First-principles data

| Formula | Space group | System | Method | Remark | Result | lab value |
|---|---|---|---|---|---|---|
| ordered PbSe0.625Te0.375 | R-3m | V_Se[0] defect (site 3 of 3), 48-atom cell | GGA-PBEsol | doubtful: it relaxed to a cell whose proportions differ from the given one's by over 8% | calculated E_gap (HOMO-LUMO) 0.196 eV | - |
| ScTe3 | P21/m | - | OFR2 | doubtful | D(E) averaged from about 0.4 eV below to about 0.4 eV above E_F 0.265 states/eV per atom | - |
| Ir-Ga-Al compound Ir3Ga2Al | P4/mmm | - | GGA-PBEsol | - | second-order elastic constant C33 306.1 GPa; second-order elastic constant C44 85.65 GPa; Voigt-Reuss-Hill Poisson ratio ν_VRH 0.365; polycrystalline longitudinal sound velocity 4.765 km s⁻¹; polycrystalline transverse sound velocity 2.197 km s⁻¹; Debye characteristic temperature from elastic data 308.5 K | - |
| InSnSb2 | R-3m | Ga substituting for In, 1 in 7 | PET-MAD-S 1.6 (machine-learned potential) | - | substitution energy E_sub 0.29 eV | - |
| lutetium silver telluride LuAgTe2 | P-421m | (100) surface plane, 3.4 Å film | r²SCAN | - | electron affinity χ 4.10 eV | - |
| tin germanide SnGe2 | Pmm2 | V_Ge[0] defect (site 8 of 8), 24-atom cell, Sn-rich | SevenNet-l3i5 (machine-learned potential) | - | defect formation enthalpy ΔH_f 0.97 eV | - |
| UCd2O5 | C2/c | neutral O vacancy (site 3 of 3), 32-atom cell, from the pure elements | HSE06 | doubtful: it includes the strain energy of another functional's geometry | defect formation enthalpy ΔH_f 3.29 eV | - |
| lanthanum silver fluoride LaAg5F8 | I-4m2 | - | PET-MAD-S 1.6 (machine-learned potential) | - | formation energy per atom -2.08 eV atom⁻¹ | - |
| ZnTe | P6422 | S substituting for Te, 1 in 12 | HSE06 | - | calculated largest energy gap near the Fermi level 1.372 eV; calculated E_gap (HOMO-LUMO) 1.372 eV | undoped ZnTe (F-43m): band gap = 2.26 eV (bulk) |
| Li4OsH6 | R-3c | Ir substituting for Os, 1 in 4 | vdW-DF-cx | doubtful: it includes the strain energy of another functional's geometry | substitution energy E_sub 0.32 eV | - |
| W3VSe8 | P-6m2 | Sb substituting for Se (site 3 of 4), 1 in 24 | HSE06+D3(BJ) | - | total spin moment m_s of the cell 3.266 μB; largest local spin magnetic moment μ_spin 1.302 μB | - |
| Sc-Hf-Pt compound ScHfPt | Pnma | V_Pt[0] defect, 24-atom cell | SG4 | - | D(E) averaged from about 0.4 eV below to about 0.4 eV above E_F 0.784 states/eV per atom | - |